| crystal | case | functional | remark | segregation energy from a substitutional site in bulk CuAl2 (negative if bound) [eV] |
|---|---|---|---|---|
| Ni on the Cu site at the CSL interface between Al-terminated θ-CuAl2(001) and O-terminated α-quartz SiO2(0001) | substituting for Cu 2.3 Å from the interface plane, one solute atom per 1.08 nm², matched at 3:5 surface cells, rotated by 15°, SiO2 strained by 3.5% and -0.4% | r2SCAN meta-GGA | not checked against measurements; an idealized interface, with no sites tried inside the SiO2; the partner has distorted | -0.11 |
| substitutional In on the Cu sublattice at the (211) twin boundary in θ-CuAl2 | substituting on the most open Cu site, one solute atom per 0.74 nm² | r2SCAN meta-GGA | not checked against measurements; the solute has traded sites with a host atom; the solute relaxes over 1 Å off that site | -0.57 |